DFT results

[B3LYP-D4/C-PCM] Si(C2H5)(CH3)2-OSiH3 cluster (model of a silylated oxide or low-k film) undergoing Si-O bond scission by water in aqueous solution, 3 further explicit waters, in pure water, direct path with no adduct (remark: this method missed its lab check): Gibbs energy rise at 25 °C (between the two points that set ωB97M-V's barrier) = 142.0 kJ/mol
[B3LYP-D4/C-PCM] aqueous cleavage of the Si-C bond of SiF3-C≡CH (a cluster model of a low-k film, as made or after a plasma) by OH⁻, 3 further explicit waters, etchant at 1 mol/L, associative path (remark: this method missed its lab check): Gibbs energy rise at 25 °C (between the two points that set ωB97M-V's barrier) = 104.4 kJ/mol
[B3LYP-D4/C-PCM] hydrolytic cleavage of the silicon–oxygen bond of the SiO2 model compound Si(OSiH3)(OH)2-OSiH3 by H3O⁺ in aqueous acid, 6 further explicit waters, etchant at 1 mol/L, associative path (remark: this method missed its lab check; probably too high, as the hydronium must stay beside the bond): Gibbs energy rise at 25 °C (between the two points that set ωB97M-V's barrier) = 88.3 kJ/mol
[B3LYP-D4/C-PCM] the aqueous cleavage of the Si-O bond of Si(OH)F2-OSiH3 (a cluster model of SiO2) by H3PO4, 2 further explicit waters, etchant at 1 mol/L, associative path (remark: this method missed its lab check): Gibbs energy rise at 25 °C (between the two points that set ωB97M-V's barrier) = 45.2 kJ/mol
[B3LYP-D4/C-PCM] the aqueous cleavage of the Si-O bond of Si(OH)2F-OSi(OH)3 (a cluster model of SiO2) by H3PO4 with H3O⁺, 3 further explicit waters, etchant at 1 mol/L, its parts already together, associative path (remark: this method missed its lab check): Gibbs energy rise at 25 °C (between the two points that set ωB97M-V's barrier) = 48.7 kJ/mol
[B3LYP-D4/C-PCM] aqueous cleavage of the Si-Si bond of SiF-Si at a corner of a ten-atom cage cut from silicon and capped with H, as on a (111) face (a cluster model of silicon) by acid hydrolysis with H3O⁺, 3 further explicit waters, etchant at 1 mol/L, associative path (remark: this method missed its lab check; rough, as its top isn't a saddle; a lower path may exist; probably too high, as the hydronium must stay beside the bond): Gibbs energy rise at 25 °C (between the two points that set ωB97M-V's barrier) = 180.7 kJ/mol
[B3LYP-D4/C-PCM] the aqueous oxidation of the Si-Si bond of SiH(OH)-Si on an edge of a ten-atom cage cut from silicon and capped with H, as on a (100) face (a cluster model of silicon) by peracetic acid with HF, 3 further explicit waters, etchant at 1 mol/L, its parts already together, multistep oxidation (remark: this method missed its lab check): Gibbs energy rise at 25 °C (between the two points that set ωB97M-V's barrier) = 69.9 kJ/mol
[B3LYP-D4/C-PCM] Si(SiH3)(OH)2-SiH3 + HO2⁻ reaction in water (Si–Si bond oxidation, silicon cluster model), 2 further explicit waters, etchant at 1 mol/L, multistep oxidation (remark: this method missed its lab check): Gibbs energy rise at 25 °C (between the two points that set ωB97M-V's barrier) = 33.8 kJ/mol
[B3LYP-D4/C-PCM] the aqueous cleavage of the Si-O bond of Si(CH3)2(OH)-OSiH3 (a cluster model of a low-k organosilicate) by HF2⁻ with NH4⁺, 3 further explicit waters, etchant at 1 mol/L, its parts already together, associative path (remark: this method missed its lab check): Gibbs energy rise at 25 °C (between the two points that set ωB97M-V's barrier) = 80.5 kJ/mol
[B3LYP-D4/C-PCM] Si(SiH3)3-Cl + HF2⁻ (Si-Cl cleavage in water, cluster model of halogen-etched Si), 3 further explicit waters, etchant at 1 mol/L, associative path (remark: this method missed its lab check): Gibbs energy rise at 25 °C (between the two points that set ωB97M-V's barrier) = 36.5 kJ/mol
[B3LYP-D4/C-PCM] Si(SiH3)3-Br + OH⁻ (Si-Br cleavage in water, cluster model of halogen-etched Si), 2 further explicit waters, etchant at 1 mol/L, direct path with no adduct (remark: this method missed its lab check; rough, as its top isn't a saddle): Gibbs energy rise at 25 °C (between the two points that set ωB97M-V's barrier) = 40.6 kJ/mol
[B3LYP-D4/C-PCM] Si-Si bond rupture of Si(OH)F-Si under attack by water (with help from NH3) in aqueous solution, on an edge of a ten-atom cage of silicon with H caps, as on a (100) face (cluster model), 3 further explicit waters, etchant at 1 mol/L, associative path (remark: this method missed its lab check): Gibbs energy rise at 25 °C (between the two points that set ωB97M-V's barrier) = 52.2 kJ/mol
[B3LYP-D4/C-PCM] the aqueous cleavage of the Si-N bond of Si(NH2)(OH)2-NH2 (a cluster model of silicon nitride) by water (helped by NH3), 3 further explicit waters, etchant at 1 mol/L, associative path (remark: this method missed its lab check; ωB97M-V's Si-N barriers are far below those from measured etch rates): Gibbs energy rise at 25 °C (between the two points that set ωB97M-V's barrier) = 51.9 kJ/mol
[B3LYP-D4/C-PCM] aqueous cleavage of the Si-C bond of Si(OH)2-CH2 in the ring Si(OH)2CH2(SiH2CH2) (a cluster model of SiC or SiCO) by F⁻, 3 further explicit waters, etchant at 1 mol/L, associative path (remark: this method missed its lab check): Gibbs energy rise at 25 °C (between the two points that set ωB97M-V's barrier) = 93.9 kJ/mol
[B3LYP-D4/C-PCM] Si–N bond cleavage by F⁻ in the silicon nitride cluster model Si(NH2)2(OH)-NHSiH3 in aqueous solution, 6 further explicit waters, etchant at 1 mol/L, associative path (remark: this method missed its lab check; ωB97M-V's Si-N barriers are far below those from measured etch rates): Gibbs energy rise at 25 °C (between the two points that set ωB97M-V's barrier) = 63.4 kJ/mol
[B3LYP-D4/C-PCM] scission by HF(aq) with HCl(aq) of the Si–N bond in the Si(NH2)(OH)2-N(SiH3)2 cluster model of SiN_x, 3 further explicit waters, etchant at 1 mol/L, its parts already together, associative path (remark: this method missed its lab check; probably overstates the barrier, as another protonated group would leave first; ωB97M-V's Si-N barriers are far below those from measured etch rates): Gibbs energy rise at 25 °C (between the two points that set ωB97M-V's barrier) = 20.7 kJ/mol
[B3LYP-D4/C-PCM] the aqueous cleavage of the Si-O bond of SiH(GeH3)2-OH (a cluster model of SiGe) by HF2⁻, 3 further explicit waters, etchant at 1 mol/L, associative path (remark: this method missed its lab check): Gibbs energy rise at 25 °C (between the two points that set ωB97M-V's barrier) = 65.8 kJ/mol
[B3LYP-D4/C-PCM] aqueous oxidation of the Si-Si bond of SiH(NH2)2-SiH3 (a cluster model of silicon-rich nitride) by H2O2, 3 further explicit waters, etchant at 1 mol/L, multistep oxidation (remark: this method missed its lab check; rough, as its top isn't a saddle): Gibbs energy rise at 25 °C (between the two points that set ωB97M-V's barrier) = 48.7 kJ/mol
[B3LYP-D4/C-PCM] OH⁻ attack on a SiH2(GeH3)-GeH3 cluster representing SiGe with Si–Ge bond rupture in aqueous medium, no further explicit waters, etchant at 1 mol/L, associative path (remark: this method missed its lab check; with so few waters the barrier may be far off; ωB97M-V's barriers for Ge and SiGe are far above those from measured etch rates): Gibbs energy rise at 25 °C (between the two points that set ωB97M-V's barrier) = 31.4 kJ/mol
[B3LYP-D4/C-PCM] Zr-N bond-breaking reaction in wet etching of an oxidized zirconium nitride surface (modeled as the cluster ZrF3-NH2) by aqueous OH⁻, 3 further explicit waters, etchant at 1 mol/L, hydrolysis (remark: this method missed its lab check; the metal has fewer neighbors than in many solids, so may react far more easily than its film; the metal may hold too few waters; ωB97M-V's barriers on metals are below measured ones): Gibbs energy rise at 25 °C (between the two points that set ωB97M-V's barrier) = 50.7 kJ/mol
[B3LYP-D4/C-PCM] acid hydrolysis of the Si–Br bond in Si(SiH3)3–Br (a cluster model of halogen-etched silicon) by H3O⁺ in aqueous solution, 2 further explicit waters, etchant at 1 mol/L, associative path (remark: this method missed its lab check; rough, as its top isn't a saddle; probably too high, as the hydronium must stay beside the bond): Gibbs energy rise at 25 °C (between the two points that set ωB97M-V's barrier) = 94.2 kJ/mol
[B3LYP-D4/C-PCM] oxidation of the Ge-H bond of GeH3-H by H2O2 in aqueous NH3, 3 further explicit waters, etchant at 1 mol/L, its parts already together, one-step oxidation (remark: this method missed its lab check; B3LYP-D4 and ωB97M-V disagree, so the saddle may be misplaced; ωB97M-V's barriers for Ge and SiGe are far above those from measured etch rates): Gibbs energy rise at 25 °C (between the two points that set ωB97M-V's barrier) = 124.7 kJ/mol
[B3LYP-D4/C-PCM] Si(C6H5)(OH)2-OSiH3 cluster (modelling a low-k film or a silane monolayer) undergoing H3O⁺-assisted hydrolysis of its Si-O bond in water, 3 further explicit waters, etchant at 1 mol/L, associative path (remark: this method missed its lab check; probably too high, as the hydronium must stay beside the bond): Gibbs energy rise at 25 °C (between the two points that set ωB97M-V's barrier) = 89.7 kJ/mol
[B3LYP-D4/C-PCM] the aqueous oxidation of the Ge-Si bond of GeH2(SiH3)-SiH3 (a cluster model of SiGe) by H2O2, 1 further explicit water, etchant at 1 mol/L, multistep oxidation (remark: this method missed its lab check; ωB97M-V's barriers for Ge and SiGe are far above those from measured etch rates): Gibbs energy rise at 25 °C (between the two points that set ωB97M-V's barrier) = 148.0 kJ/mol